{"compound": "the gas-phase dissociative ionization e⁻ + InCl2(OSiMe3) → InCl2 + OSiMe3⁺ (rearranged) + 2 e⁻", "method": "ωB97M-V//ωB97X-D3(BJ)", "remark": "not checked against measurements", "thermochemical onset at 0 K [eV]": 9.65}
{"compound": "gas-phase EI fragmentation pathway TaF4(NCO) + e⁻ → TaF3(NCO) + F⁺ + 2e⁻", "method": "r²SCAN-D4//ωB97X-D3(BJ)", "remark": "not checked against measurements", "thermochemical onset at 0 K [eV]": 23.56}
{"compound": "dissociative electron attachment to gas-phase MoO2I2 yielding I⁻ and MoO2I", "method": "ωB97M-V//ωB97X-D3(BJ)", "remark": "not checked against measurements", "thermochemical onset at 0 K [eV]": -0.27}
{"compound": "dissociative electron attachment to gas-phase InCl2Br yielding Cl⁻ and InClBr", "method": "CCSD(T)//ωB97X-D3(BJ)", "remark": "not checked against measurements", "thermochemical onset at 0 K [eV]": 0.14}
{"compound": "gas-phase dissociative electron attachment e⁻ + GeH3(NEt2) → GeH2(NEt2) + H⁻", "method": "B2GP-PLYP-D3(BJ)//ωB97X-D3(BJ)", "remark": "not checked against measurements", "thermochemical onset at 0 K [eV]": 2.76}
{"compound": "dipolar dissociation (DD) channel e⁻ + TiClBr → Br⁻ + [TiCl]⁺ + e⁻ (gas phase)", "method": "ωB97M-V//ωB97X-D3(BJ)", "remark": "not checked against measurements", "thermochemical onset at 0 K [eV]": 7.97}
{"compound": "the gas-phase ion-pair formation e⁻ + ZrF3(NMe2) → ZrF3⁺ + NMe2⁻ + e⁻", "method": "PBE0-D3(BJ)//ωB97X-D3(BJ)", "remark": "not checked against measurements", "thermochemical onset at 0 K [eV]": 11.27}
{"compound": "the gas-phase dissociative ionization e⁻ + FCO → CO⁺ + F + 2 e⁻", "method": "PBE0-D3(BJ)//ωB97X-D3(BJ)", "remark": "not checked against measurements", "thermochemical onset at 0 K [eV]": 15.78}
{"compound": "gas-phase dissociative ionization e⁻ + Ru(iPrCp)2 → Ru(iPrCp)⁺ + iPrCp + 2 e⁻", "method": "PBE0-D3(BJ)//ωB97X-D3(BJ)", "remark": "not checked against measurements", "thermochemical onset at 0 K [eV]": 11.38}
{"compound": "gas-phase dissociative electron attachment e⁻ + Mo(NtBu)2Br2 → Mo(NtBu)Br2 + NtBu⁻", "method": "B2GP-PLYP-D3(BJ)//ωB97X-D3(BJ)", "remark": "not checked against measurements; the double hybrid and the other functionals disagree", "thermochemical onset at 0 K [eV]": 4.94}
{"compound": "gas-phase ion-pair formation e⁻ + BCl(NMe2) → BCl⁻ + NMe2⁺ + e⁻", "method": "CCSD(T)//ωB97X-D3(BJ)", "remark": "not checked against measurements; a ground state's spin is unsure; the ion is taken intact, though it has a lower isomer", "thermochemical onset at 0 K [eV]": 12.64}
{"compound": "the gas-phase dissociative electron attachment e⁻ + MeSO3H → CH2SO2OH + H⁻", "system": "parent molecule: methanesulfonic acid", "method": "r²SCAN-D4//ωB97X-D3(BJ)", "remark": "not checked against measurements", "thermochemical onset at 0 K [eV]": 3.54}
{"compound": "gas-phase ion-pair formation e⁻ + Si(SiMe3)Cl2 → SiCl2⁻ + SiMe3⁺ + e⁻", "method": "B2GP-PLYP-D3(BJ)//ωB97X-D3(BJ)", "remark": "not checked against measurements", "thermochemical onset at 0 K [eV]": 6.85}
{"compound": "the gas-phase dissociative ionization e⁻ + (SiMeCl2)2 → CH3SiCl2SiCl2 + CH3⁺ + 2 e⁻", "system": "parent molecule: 1,1,2,2-tetrachloro-1,2-dimethyldisilane", "method": "CCSD(T)//ωB97X-D3(BJ)", "remark": "not checked against measurements", "thermochemical onset at 0 K [eV]": 13.66}
{"compound": "dipolar dissociation (DD) channel e⁻ + ZrF2(OH) → F⁻ + [ZrF(OH)]⁺ + e⁻ (gas phase)", "method": "PBE0-D3(BJ)//ωB97X-D3(BJ)", "remark": "not checked against measurements", "thermochemical onset at 0 K [eV]": 10.24}
{"compound": "the gas-phase dissociative ionization e⁻ + SiCl(NH2)3 → Si(NH2)3⁺ + Cl + 2 e⁻", "method": "r²SCAN-D4//ωB97X-D3(BJ)", "remark": "not checked against measurements", "thermochemical onset at 0 K [eV]": 10.45}